Simulation summary

| Crystal | Space group | Theory | Result |
|---|---|---|---|
| Hf6C3ON2 | C2/m | DFT-r2SCAN | 5d orbital population per Hf atom (occupied states) 2.5; centroid of the occupied Hf 5d PDOS (EF = 0) -4.44 eV; 2p orbital population per C atom (occupied states) 3.4; centroid of the occupied C 2p PDOS (EF = 0) -4.05 eV; 2p orbital population per O atom (occupied states) 4.9; centroid of the occupied O 2p PDOS (EF = 0) -7.08 eV |
| CuRuGd | Imma, #74 | DFT-r2SCAN | 5d orbital population per Gd atom (occupied states) 2.3; centroid of the occupied Gd 5d PDOS (EF = 0) -2.57 eV; 4f orbital population per Gd atom (occupied states) 7.1; centroid of the occupied Gd 4f PDOS (EF = 0) -5.11 eV; 4d orbital population per Ru atom (occupied states) 7.4; centroid of the occupied Ru 4d PDOS (EF = 0) -2.38 eV |
| Fe4EuKP4 | P4/mmm, #123 | DFT-r2SCAN | 3p orbital population per K atom (occupied states) 6.0; centroid of the occupied K 3p PDOS (EF = 0) -14.49 eV; 5d orbital population per Eu atom (occupied states) 1.8; 4f orbital population per Eu atom (occupied states) 6.8; centroid of the occupied Eu 4f PDOS (EF = 0) -0.41 eV; 3d orbital population per Fe atom (occupied states) 6.8 |
| C3H11Br3InNSi | P21/c, #14 | r²SCAN+rVV10 | 4p orbital population per Br atom (occupied states) 5.4; centre of gravity of the occupied Br 4p states with respect to the top of the valence band -0.89 eV |
| VMg2F6 | P42/mnm, #136 | r²SCAN+U | 3d orbital population per V atom (occupied states) 3.4; centre of gravity of the occupied V 3d states with respect to the top of the valence band -0.79 eV; 2p orbital population per F atom (occupied states) 5.8; centre of gravity of the occupied F 2p states with respect to the top of the valence band -6.54 eV |
| Bi4AgRhLa2 | P-4m2, #115 | r²SCAN+rVV10 | 5d orbital population per La atom (occupied states) 2.2; 4f orbital population per La atom (occupied states) 0.2; centroid of the occupied La 4f PDOS (EF = 0) -1.53 eV; 4d orbital population per Rh atom (occupied states) 8.5; centroid of the occupied Rh 4d PDOS (EF = 0) -1.86 eV; 4d orbital population per Ag atom (occupied states) 9.8 |
| Mg3Rh2Au | P4/mmm | DFT-r2SCAN | 4d orbital population per Rh atom (occupied states) 8.9; centroid of the occupied Rh 4d PDOS (EF = 0) -1.86 eV; 5d orbital population per Au atom (occupied states) 9.8; centroid of the occupied Au 5d PDOS (EF = 0) -5.09 eV |
| MoVBaO6 | C2, #5 | r²SCAN+U | 5p orbital population per Ba atom (occupied states) 5.9; centre of gravity of the occupied Ba 5p states with respect to the top of the valence band -11.68 eV; 3d orbital population per V atom (occupied states) 2.9; centre of gravity of the occupied V 3d states with respect to the top of the valence band -3.69 eV; 4d orbital population per Mo atom (occupied states) 3.3; centre of gravity of the occupied Mo 4d states with respect to the top of the valence band -5.72 eV |
| Zn2Pd3Ta | P4/mmm, #123 | DFT-r2SCAN | 5d orbital population per Ta atom (occupied states) 4.0; centroid of the occupied Ta 5d PDOS (EF = 0) -2.47 eV; 4d orbital population per Pd atom (occupied states) 9.4; centroid of the occupied Pd 4d PDOS (EF = 0) -3.64 eV; 3d orbital population per Zn atom (occupied states) 10; centroid of the occupied Zn 3d PDOS (EF = 0) -7.59 eV |
| U3O8 (triuranium octoxide) | Cmmm, #65 | r²SCAN+U | 6d orbital population per U atom (occupied states) 1.5; centre of gravity of the occupied U 6d states with respect to the top of the valence band -4.05 eV; 5f orbital population per U atom (occupied states) 2.4; centre of gravity of the occupied U 5f states with respect to the top of the valence band -2.09 eV; 2p orbital population per O atom (occupied states) 4.5; centre of gravity of the occupied O 2p states with respect to the top of the valence band -3.01 eV |
| SnNi2As | Pmmn, #59 | DFT-r2SCAN | 4s orbital population per As atom (occupied states) 1.7; centroid of the occupied As 4s PDOS (EF = 0) -11.78 eV; 4p orbital population per As atom (occupied states) 3.7; centroid of the occupied As 4p PDOS (EF = 0) -4.31 eV |
| Ni2FeO4 | Fd-3m | r²SCAN+U | 3d orbital population per Ni atom (occupied states) 8.1; centroid of the occupied Ni 3d PDOS (EF = 0) -3.01 eV; 3d orbital population per Fe atom (occupied states) 5.8; centroid of the occupied Fe 3d PDOS (EF = 0) -5.50 eV; 2p orbital population per O atom (occupied states) 5.1; centroid of the occupied O 2p PDOS (EF = 0) -3.63 eV |